Calculated properties

1. Ca11Fe2N10 (No. 8): r²SCAN number of electrons in occupied 3d states per Fe atom 6.2, mean energy of the filled iron 3d states measured from the valence band edge -3.47 eV, number of electrons in occupied 2p states per N atom 4.6, mean energy of the filled nitrogen 2p states measured from the valence band edge -2.15 eV
2. RuIrBi6 (C2/m): r²SCAN+rVV10 number of electrons in occupied 6p states per Bi atom 3.1, centroid of the occupied Bi 6p PDOS (E_F = 0) -2.54 eV